DFT results

PBEsol gives Nb2Co2CuAg (Pmma) (+1.5% shear strain between [100] and [010]) a magnetic moment per atom of 0.2 μB per atom.

LDA predicts that MnBi (P63/mmc) (1.5 GPa) has a magnetic moment per atom of 1.5 μB per atom. As measured, MnBi (low-temperature phase (LTP), P63/mmc) at ambient pressure has a saturation moment per atom of 1.9 μB (low temperature, approximate, magnetometer).

r²SCAN predicts that ScNi2VO6 (P21/m) has a magnetic moment per atom of 0.4 μB per atom.

r²SCAN gives Fe (Im-3m) (ε_biax = -0.8% in the (001) plane) a magnetic moment per atom of 2.4 μB per atom. In experiments on unstrained Fe (Im-3m), the saturation moment per atom is 2.22 μB (ground state).

r²SCAN predicts that Na2AgCrO3 (P-1) has a magnetic moment per atom of 0.4 μB per atom.

PBEsol predicts that MnFe2Ni9 (P4/mmm) (-1.5% biaxial strain in the (110) plane) has a magnetic moment per atom of 1.2 μB per atom.

PBEsol predicts that CuNi4FeS8 (F-43m) (at the lattice parameters of CuCr4FeS8) has a magnetic moment per atom of 0.1 μB per atom.

PW91 gives Bi2FeAlO6 (R3) a magnetic moment per atom of 0.5 μB per atom.

r²SCAN predicts that ScMn4B3O10 (Cm) has a magnetic moment per atom of 0.0 μB per atom.

PBE gives PdNi2 (P63/mmc) a magnetic moment per atom of 0.6 μB per atom.

PBE+D3(BJ) predicts that VPt2Se4Te2 (P-3m1) (ε_biax = +2% in the (0001) plane) has a magnetic moment per atom of 0.2 μB per atom.

PBE+U gives FeCoMn4O8 (F-43m) a magnetic moment per atom of 0.6 μB per atom.